Calculated properties

* m-zirconium(IV) oxide, Mn dopant on a Zr site (Mn_{Zr}), charge +1, spin 2, about C1 symmetry, nucleus: Zr with 7 O at 2.04 to 2.28 Å, 3.14 Å from the atom with the most spin: HSE06 (remark: hardly checked against measurements for such a metal; the isotropic part is numerically unsure by about 3 MHz; the isotropic part lacks core polarization) principal ⁹¹Zr hyperfine value (smallest in size) -2.79 MHz, principal ⁹¹Zr hyperfine value (middle in size) -3.20 MHz, principal ⁹¹Zr hyperfine value (largest in size) -4.48 MHz
* α-quartz silicon(IV) oxide in P3221, no. 154, Zr dopant on a Si site complexed with an O self-interstitial (Zr_{Si}–O_{i}), charge +1, spin 1/2, about C1 symmetry, nucleus: Zr with 6 O at 1.89 to 2.52 Å, part of the defect, 2.32 Å from the atom with the most spin: HSE06 (remark: the isotropic part is numerically unsure by about 3 MHz; the isotropic part lacks core polarization) principal ⁹¹Zr hyperfine value (smallest in size) 1.99 MHz, principal ⁹¹Zr hyperfine value (middle in size) 3.09 MHz, principal ⁹¹Zr hyperfine value (largest in size) 3.27 MHz
* ordered Hf0.5Zr0.5O2 in Pc, no. 7, Ga dopant on a Hf site complexed with a W dopant on a Hf site (Ga_{Hf}–W_{Hf}), polar orthorhombic phase, Hf and Zr in alternate (001) planes, charge -1, spin 1, about C1 symmetry, nucleus: Zr with 7 O at 2.02 to 2.31 Å, 3.41 Å from the atom with the most spin: HSE06 (remark: hardly checked against measurements for such a metal; the isotropic part is numerically unsure by about 3 MHz; the isotropic part lacks core polarization) principal ⁹¹Zr hyperfine value (smallest in size) -4.95 MHz, principal ⁹¹Zr hyperfine value (middle in size) -5.52 MHz, principal ⁹¹Zr hyperfine value (largest in size) -5.90 MHz
* monoclinic HfO2 in P21/c, Zr on Hf's site next to interstitial N, charge 0, spin 1/2, about C1 symmetry, nucleus: Zr with 7 O at 2.05 to 2.32 Å and 1 N at 2.73 Å, part of the defect, 2.73 Å from the atom with the most spin: HSE06 (remark: this charge is never the stable one; the isotropic part is numerically unsure by about 3 MHz; the isotropic part lacks core polarization) principal ⁹¹Zr hyperfine value (smallest in size) 5.24 MHz, principal ⁹¹Zr hyperfine value (middle in size) 6.76 MHz, principal ⁹¹Zr hyperfine value (largest in size) 7.89 MHz